Simulation summary

With r2SCAN, we obtain for orthorhombic Y3C5 in Cmmm a volume of 13.5 Å³ per atom.
With r2SCAN with spin-orbit coupling, we obtain for TlBiSe2 in R-3m an inversion energy by r2SCAN (negative if inverted) of -0.05 eV.
With r2SCAN+rVV10, we obtain for trigonal CaSn2Br6 in P-31m a change of the mean refractive index with pressure of 28.78 10⁻³ per GPa, a largest stress-optic coefficient of 67.75 per TPa, a largest acousto-optic figure of merit for longitudinal sound of 53.55 10⁻¹⁵ s³/kg and a largest Brillouin figure n⁷p²/ρv of 1193 10⁻⁹ m² s/kg.
With r2SCAN+rVV10, we obtain for B2 KH a magnetic moment of 0.00 μB per atom.
With HSE06, we obtain for rhombohedral Cs2Cd(SeO3)2 in R-3m a magnetic moment of 0.00 μB per atom.
Calculations on rhombohedral Bi2Te3 in R-3m with r2SCAN yield a hole mass in the heaviest direction of 0.57 mₑ, a holes' distance to the next band at their edge of 0.89 eV, an electrons' least distance to the next band, among the states near their edge of 0.22 eV, a holes' least distance to the next band, among the states near their edge of 0.78 eV and a complexity factor of the electrons in r2SCAN of 1.1. When it is measured, the hole mass is 0.21 m_e (300 K).
With r2SCAN+rVV10 with independent particles and r2SCAN+rVV10's gap, we obtain for tetragonal CsGeBr3 in P4mm an electronic permittivity by independent particles of 6.85 and a spread of the onset of absorption between polarisations of 0.30 eV.
With r2SCAN, we obtain for orthorhombic CaPbTi2O6 in Amm2 a density of 5.73 g/cm³, an energy above competing phases of 13 meV/atom and a cohesive energy of 6.11 eV/atom.